DFT results

defect complex of an oxygen vacancy and an added fluorine atom near the a-Al2O3/a-SiO2 heterointerface, at a depth of 2.6 Å in amorphous Al2O3 from interface 1
functional: HSE
remark: one site in one model; shallow levels aren't counted; includes a wider rearrangement of the stack
stable charge state at the VBM of amorphous Al2O3: 1 e
thermodynamically stable charge state for EF at the a-Al2O3 CBM: -1 e